Calculated properties

Crystal & Symmetry & Functional & Remark & E_mix (ref. HgZnTe2 and HgCdTe2, both P-4m2) [meV/atom] \\
\hline
CdZnHg2Te4 & #121 & HSE & doubtful: it includes the strain energy of another functional's geometry & -0.656 \\